DFT results

tetragonal SnS2 [I-42d, #122], +2.4% biaxial strain in the (001) plane
functional: HSE06@PBE
theoretical electronic band gap: 2.9 eV
experiment: SnS2 (P-3m1): band gap = 2.2 eV (n-type)

Au2Pb [Fd-3m], +3.6% biaxial strain in the (110) plane, other dimensions held
functional: EAM (force field)
remark: without LO-TO splitting
highest phonon wavenumber at q = 0 (without LO–TO splitting): 98 cm⁻¹